| compound | space group | case | method | calculated energy band gap [eV] |
|---|---|---|---|---|
| orthorhombic GaAlS$_{2}$Te | Pmm2, no. 25 | (2+2) SL | HSE06 | 3.20 |
| monoclinic NiCoPdPt$_{3}$Si$_{6}$ | Pm, no. 6 | - | HSE06 | 0.00 |